First-principles data

Calculations on ScInAuAl (Pmmm) with r2SCAN meta-GGA yield an E_form of -0.5 eV/atom.
Calculations on AlAu2Cu9 (P-3m1) with HSE06 hybrid DFT yield an E_form of -0.1 eV/atom.
Calculations on Ag4P2Sr (R-3m) with r2SCAN meta-GGA yield an E_form of -0.3 eV/atom.
Calculations on Ba2CaOSi (C2/m) with DFT (PBEsol) yield an E_form of -1.3 eV/atom.
Calculations on BiK2Rb (Fm-3m) with DFT-LDA yield an E_form of -0.4 eV/atom.
With SevenNet-0 (machine-learned potential), we obtain for Cu2MnS4Zr (Fmm2) an E_form of -0.7 eV/atom.
With r2SCAN+rVV10, we obtain for HfMgZn (I4mm) an E_form of -0.1 eV/atom.
With PET-MAD-S 1.6 (machine-learned potential), we obtain for Ba2PbS3SrTe (Pm) an E_form of -1.9 eV/atom.
Calculations on ordered Sn0.75Ge0.25 (Fm-3m) with r2SCAN meta-GGA yield an E_form of 0.3 eV/atom.
With vdW-DF3-opt2, we obtain for AlPbTe3 (P-31m) an E_form of -0.1 eV/atom.
Calculations on CrGaV2O8 (C2/m) with TPSS (remark: doubtful: it includes the strain energy of another functional's geometry) yield an E_form of -2.1 eV/atom.
With MACE-MPA-0 (machine-learned potential), we obtain for AgBaBiMg (F-43m) an E_form of -0.3 eV/atom.
With HSE06 hybrid DFT, we obtain for Rh6VW (P-6m2) (remark: doubtful: it includes the strain energy of another functional's geometry) an E_form of -0.4 eV/atom.
Calculations on CdHg4S2Se3 (Imm2) with HSE06 hybrid DFT yield an E_form of -0.4 eV/atom.
Calculations on GdGeO (C2/m) with HSE06 hybrid DFT yield an E_form of -2.2 eV/atom.
Calculations on SSc2Si (R-3m) with RPA@r2SCAN yield an E_form of -1.4 eV/atom.
With MACE-MPA-0+D3(BJ) (machine-learned potential), we obtain for KLiNb2O6 (R3) an E_form of -2.6 eV/atom.
With DFT (PBEsol), we obtain for CdSe2Sn (P4/mmm) an E_form of -0.5 eV/atom.
With DFT-LDA, we obtain for NiPZn (P4/nmm) an E_form of -0.4 eV/atom.
With SevenNet-0 (machine-learned potential), we obtain for WTiRu2C4 (Pmm2) an E_form of 0.1 eV/atom.
Calculations on AcAgKScSe4 (P2/m) with r2SCAN meta-GGA yield an E_form of -1.6 eV/atom.
Calculations on GaLaSnY (Amm2) with TM yield an E_form of -0.8 eV/atom.
With MS-B86bl, we obtain for GaMoNi (P-62m) (remark: doubtful: it includes the strain energy of another functional's geometry) an E_form of -0.1 eV/atom.
With HSE06 hybrid DFT, we obtain for BInNiRh2 (P4/mmm) (remark: doubtful: it includes the strain energy of another functional's geometry) an E_form of -0.5 eV/atom.
Calculations on As2Se3 (P-3m1) with r2SCAN+D4 yield an E_form of -0.1 eV/atom. Experiment gives As2Se3 (phase not stated) a formation enthalpy of -103 kJ/mol, or -0.2135 eV/atom (single crystal, 298.15 K, uncertainty 21 kJ/mol, direct synthesis calorimetry).
With N12, we obtain for HfZrNiS4 (Cm) an E_form of -1.3 eV/atom.
With DFT (PBEsol), we obtain for BInNP (Pmc21) an E_form of -0.2 eV/atom.
Calculations on Cd6S3Se2Te (P1) with GAM yield an E_form of -0.5 eV/atom.
With AM05, we obtain for Bi2KMg2Rb (P4mm) an E_form of -0.5 eV/atom.
With SevenNet-0 (machine-learned potential), we obtain for Pd5SiSn (P4/mmm) an E_form of -0.6 eV/atom.
With TPSS, we obtain for Al2TaW3 (P4/mmm) an E_form of 0.1 eV/atom.
Calculations on SrAgRhH6 (F-43m) with DFT (PBEsol) yield an E_form of -0.3 eV/atom.